LDA run on Mn3ZnS4 in Pm-3m finished: mixing enthalpy with respect to Fm-3m MnS and Fm-3m ZnS = 20.20 meV per atom, Poisson's ratio (Voigt–Reuss–Hill average) = 0.271, longitudinal wave velocity of the polycrystalline aggregate = 5.589 km s⁻¹, transverse elastic wave velocity in the polycrystal = 3.131 km s⁻¹, elastic Debye temperature θ_D = 426.1 K